{"formula": "monoclinic HfO2(001) after fluorination, with 7.6 F atoms/nm² in bridge sites", "case": "C atom (bonded to 3 H and Si, and to Hf of the surface) of intact adsorbed SiMe3(NHSiMe3), at a coverage of 0.95/nm²", "xc": "PBEsol ΔSCF on r²SCAN+rVV10 geometries", "remark": "its lab check passed, but had no case like this; one of several forms of this termination; the surface is metastable, as it has a lower form", "C 1s BE (vs. E_vac of the adsorbate-free surface, one-point calibration to experiment) [eV]": 289.55}